First-principles data

Within ωB97M-V/SMD//B3LYP-D4, Si(CH₃)(OH)₂-CH₃ in water (unreacted, with the bond to be attacked shown as a dash) is found to have a Si-C Wiberg bond order (bond to the leaving group) of 0.80, an intrinsic atomic orbital (IAO) charge on the Si center of 1.74 e, an IAO-derived partial atomic charge on the C being displaced of -0.94 e, an E(HOMO) of -10.526 eV and an E(LUMO) (may correspond to a diffuse state) of 0.818 eV.